Within r²SCAN+rVV10 shifted to the HSE06 gap, triclinic C20H18N2O8 [P-1, no. 2] is found to have a lowest photon energy with direct absorption coefficient α_dir ≥ 1 μm⁻¹ of 3.42 eV, a calculated excess of the optical onset over the energy gap of 0.06 eV, a lowest photon energy with direct absorption coefficient α_dir ≥ 10 μm⁻¹ of 3.65 eV, an α at 589 nm (direct transitions only) of 0.00 per μm and an ideal solar cell efficiency η (thickness L = 0.5 μm, direct absorption) of 1.6 %.
tetragonal Li3ReH8 [I-42m, no. 121] was studied in r²SCAN shifted to the HSE06 gap, where its lowest photon energy with direct absorption coefficient α_dir ≥ 1 μm⁻¹ equals 4.70 eV, its calculated excess of the optical onset over the energy gap equals 0.76 eV, its lowest photon energy with direct absorption coefficient α_dir ≥ 10 μm⁻¹ equals 6.58 eV, its α at 589 nm (direct transitions only) equals 0.00 per μm and its ideal solar cell efficiency η (thickness L = 0.5 μm, direct absorption) equals 0.0 %.
Within r²SCAN shifted to the HSE06 gap, magnesiotaaffeite-2N'2S (Mg3BeAl8O16) is found to have a lowest photon energy with direct absorption coefficient α_dir ≥ 1 μm⁻¹ of 7.30 eV, a calculated excess of the optical onset over the energy gap of 0.03 eV, a lowest photon energy with direct absorption coefficient α_dir ≥ 10 μm⁻¹ of 7.96 eV, an α at 589 nm (direct transitions only) of 0.00 per μm and an ideal solar cell efficiency η (thickness L = 0.5 μm, direct absorption) of 0.0 %.
Within r²SCAN+rVV10 shifted to the HSE06 gap, NaY2PaS6 [R3] is found to have a lowest photon energy with direct absorption coefficient α_dir ≥ 1 μm⁻¹ of 3.38 eV, a calculated excess of the optical onset over the energy gap of 0.03 eV, a lowest photon energy with direct absorption coefficient α_dir ≥ 10 μm⁻¹ of 3.65 eV, an α at 589 nm (direct transitions only) of 0.00 per μm and an ideal solar cell efficiency η (thickness L = 0.5 μm, direct absorption) of 1.8 %.
Within r²SCAN shifted to the HSE06 gap, CsMnIO6 [P312] is found to have a lowest photon energy with direct absorption coefficient α_dir ≥ 1 μm⁻¹ of 4.19 eV, a calculated excess of the optical onset over the energy gap of 0.11 eV, a lowest photon energy with direct absorption coefficient α_dir ≥ 10 μm⁻¹ of 4.68 eV, an α at 589 nm (direct transitions only) of 0.00 per μm and an ideal solar cell efficiency η (thickness L = 0.5 μm, direct absorption) of 0.0 %.
C18H16BrNO4 [P21] was studied in r²SCAN+rVV10 shifted to the HSE06 gap, where its lowest photon energy with direct absorption coefficient α_dir ≥ 1 μm⁻¹ equals 4.56 eV, its calculated excess of the optical onset over the energy gap equals 0.00 eV, its lowest photon energy with direct absorption coefficient α_dir ≥ 10 μm⁻¹ equals 4.56 eV, its α at 589 nm (direct transitions only) equals 0.00 per μm and its ideal solar cell efficiency η (thickness L = 0.5 μm, direct absorption) equals 0.0 %.
Within r²SCAN+rVV10 shifted to the HSE06 gap, monoclinic CdS2O3·2H2O [P21/c, no. 14] is found to have a lowest photon energy with direct absorption coefficient α_dir ≥ 1 μm⁻¹ of 4.99 eV, a calculated excess of the optical onset over the energy gap of 0.17 eV, a lowest photon energy with direct absorption coefficient α_dir ≥ 10 μm⁻¹ of 5.55 eV, an α at 589 nm (direct transitions only) of 0.00 per μm and an ideal solar cell efficiency η (thickness L = 0.5 μm, direct absorption) of 0.0 %.
monoclinic Li(H2S)(SH) [C2/m, no. 12] was studied in r²SCAN+rVV10 shifted to the HSE06 gap, where its lowest photon energy with direct absorption coefficient α_dir ≥ 1 μm⁻¹ equals 5.20 eV, its calculated excess of the optical onset over the energy gap equals 0.09 eV, its lowest photon energy with direct absorption coefficient α_dir ≥ 10 μm⁻¹ equals 5.57 eV, its α at 589 nm (direct transitions only) equals 0.00 per μm and its ideal solar cell efficiency η (thickness L = 0.5 μm, direct absorption) equals 0.0 %.
SrDyIO6 [P-31c] was studied in r²SCAN shifted to the HSE06 gap (remark: 4f levels left out), where its lowest photon energy with direct absorption coefficient α_dir ≥ 1 μm⁻¹ equals 5.08 eV, its calculated excess of the optical onset over the energy gap equals 0.54 eV, its lowest photon energy with direct absorption coefficient α_dir ≥ 10 μm⁻¹ equals 5.51 eV, its α at 589 nm (direct transitions only) equals 0.00 per μm and its ideal solar cell efficiency η (thickness L = 0.5 μm, direct absorption) equals 0.0 %.
monoclinic NaAlSeS [Cc, no. 9] was studied in r²SCAN shifted to the HSE06 gap, where its lowest photon energy with direct absorption coefficient α_dir ≥ 1 μm⁻¹ equals 4.28 eV, its calculated excess of the optical onset over the energy gap equals 0.15 eV, its lowest photon energy with direct absorption coefficient α_dir ≥ 10 μm⁻¹ equals 5.11 eV, its α at 589 nm (direct transitions only) equals 0.00 per μm and its ideal solar cell efficiency η (thickness L = 0.5 μm, direct absorption) equals 0.0 %.
orthorhombic MgTeO3 (magnesium tellurite) [Pnma, no. 62] was studied in r²SCAN shifted to the HSE06 gap, where its lowest photon energy with direct absorption coefficient α_dir ≥ 1 μm⁻¹ equals 4.83 eV, its calculated excess of the optical onset over the energy gap equals 0.08 eV, its lowest photon energy with direct absorption coefficient α_dir ≥ 10 μm⁻¹ equals 5.15 eV, its α at 589 nm (direct transitions only) equals 0.00 per μm and its ideal solar cell efficiency η (thickness L = 0.5 μm, direct absorption) equals 0.0 %.
Ba(BF4)F [Pmn21] was studied in r²SCAN shifted to the HSE06 gap, where its lowest photon energy with direct absorption coefficient α_dir ≥ 1 μm⁻¹ equals 10.13 eV, its calculated excess of the optical onset over the energy gap equals 0.12 eV, its lowest photon energy with direct absorption coefficient α_dir ≥ 10 μm⁻¹ equals 10.60 eV, its α at 589 nm (direct transitions only) equals 0.00 per μm and its ideal solar cell efficiency η (thickness L = 0.5 μm, direct absorption) equals 0.0 %.